| formula | space group | system | theory | remark | result |
|---|---|---|---|---|---|
| C18H10Cl2O2S2 | P-1, triclinic | uniaxially strained by +0.75% along [100] | r2SCAN+D3(BJ) | doubtful | mean electron mass 5.31 electron masses |
| Na2SiSTe2 | I4mm, tetragonal | - | OFR2 | doubtful | density of states within about 0.2 eV of the Fermi level 0.260 states/eV per atom |
| Fe8MnNi | P3m1 | - | PET-OMat-S (machine-learned potential) | - | volume 10 Å³ per atom |
| FeRh2In | P4/mmm, tetragonal | uud spin arrangement | LDA | - | density of states within about 0.4 eV of the Fermi level 0.964 states/eV per atom; spin polarisation near the Fermi level -24.88 %; largest spin moment on one atom 3.202 μB; energy relative to the parallel start -38.66 meV per Fe atom |
| ZrHf2N | P4/nmm, tetragonal | - | HSE12s | - | density of states within about 0.2 eV of the Fermi level 0.433 states/eV per atom |
| Ti2NiLi5 | I4/mmm, tetragonal | - | r2SCAN | - | volume 15 Å³ per atom |
| NaNbWO6 | P-421m, tetragonal | (001) biaxial strain, ε = -0.5% | HSE06 | - | volume 12 Å³ per atom |
| α-germanium selenide | Pnma, orthorhombic | uniaxially strained by +0.75% along [010] | r2SCAN | - | mean electron mass 0.25 electron masses |
| ordered Ga0.2Al0.8As | I-4m2, tetragonal | +2% strain along [110], no Poisson relaxation | PBEsol | - | mean electron mass 0.12 electron masses |
| Ru3Ge | Fm-3m | - | GAM | - | density of states within about 0.2 eV of the Fermi level 1.116 states/eV per atom; mean Fermi velocity 2.369 10⁵ m/s; spin polarisation near the Fermi level 28.48 %; largest spin moment on one atom 1.674 μB |
| Ir2RhSe8 | P-1, triclinic | - | HSE06 | - | calculated band gap 0.0 eV |
| Ta3AgAu2Zn6 | Cmmm, orthorhombic | - | r2SCAN | - | calculated band gap 0.0 eV |
| HfAu4 | I4/m, tetragonal | - | PBEsol | - | bulk modulus 177 GPa |
| La2Pd4CuGa3 | P-4m2 | - | PET-OMat-S (machine-learned potential) | - | energy of formation -0.7 eV per atom |
| Pb3CdSSe3 | P4mm | - | PET-OMat-S (machine-learned potential) | - | lowest optical phonon at the zone centre (negative if imaginary) -40.65 cm⁻¹ |
| C7H9NO2S | P1 | - | r2SCAN+rVV10 | doubtful: it includes the strain energy of another functional's geometry | energy of formation -0.3 eV per atom |
| Mg3Pd4Al | I4/mmm, tetragonal | - | SG4 | - | density of states within about 0.2 eV of the Fermi level 0.399 states/eV per atom |
| CsRbMgI4 | Cmcm | - | WC | doubtful: it includes the strain energy of another functional's geometry | energy of formation -1.5 eV per atom |
| KIrSe2 | P-3m1 | - | r2SCAN | - | bulk modulus 65 GPa |
| pentaborane (B5H9) | I4mm, tetragonal | - | DD-RSH-CAM | - | onset of strong absorption (10 per μm) 9.156 eV; reflectance at 589 nm 5.281 %; refractive index at 589 nm 1.597; extinction coefficient at 589 nm 0.000; refractive index at 193 nm 1.750; extinction coefficient at 193 nm 0.000 |
| Al3In4N4P3 | Imm2, orthorhombic | - | r2SCAN+rVV10 | - | density 4.773 g/cm³; mean distance to the nearest neighbour 2.175 Å; lattice constant a 3.660 Å; lattice constant b 3.661 Å; lattice constant c 35.78 Å; mean distance from the In site to its first shell of neighbours 2.189 Å |
| stannite copper manganese tin sulfide | I-42m, tetragonal | uniaxially strained by +0.5% along [001] | PBEsol | - | mean transverse strain -0.194 % |
| strontium tungstate (SrWO4) | P2/c, monoclinic | uniaxially strained by +1.5% along [001] | mBEEF | - | hole mass (harmonic mean over directions) 2.019 m_e |
| La2NAs | P4/mmm | - | PBEsol | - | calculated band gap 0.0 eV |
| Ir2CoNiSi2 | P3m1, trigonal | - | PET-OMat-S (machine-learned potential) | - | lowest optical phonon at the zone centre (negative if imaginary) 61.36 cm⁻¹ |
| Sn2MnReO6 | Fm-3m, cubic | - | r2SCAN | doubtful | density of states within about 0.2 eV of the Fermi level 0.465 states/eV per atom; spin polarisation near the Fermi level -29.37 %; largest spin moment on one atom 4.167 μB |
| FeSi5 | I4/mcm, tetragonal | at the lattice parameters of FeGa5 | r2SCAN | - | density of states within about 0.4 eV of the Fermi level 0.315 states/eV per atom; spin polarisation near the Fermi level 47.92 %; largest spin moment on one atom 2.253 μB |
| HfPd5 | Cmmm | - | MACE-MPA-0 (machine-learned potential) | - | energy of formation -0.6 eV per atom |
| VCu6In | P4/mmm, tetragonal | - | r2SCAN | not the ground state | bulk modulus 136 GPa |
| BaSnCuSe3 | P21/m | - | HSE06 | - | density of states within about 0.4 eV of the Fermi level 0.342 states/eV per atom |
| ZrCoGe2 | P4/nmm, tetragonal | - | PBEsol | - | lowest optical phonon at the zone centre (negative if imaginary) 100.0 cm⁻¹ |
| lithium thioantimonite (Li3SbS3) | R-3, rhombohedral | (0001)-plane biaxial strain: +2%, cell clamped out of plane | r2SCAN | - | mean distance to the nearest neighbour 2.486 Å; shortest distance from S to its first shell of neighbours 2.484 Å; longest distance from S to its first shell of neighbours 2.533 Å |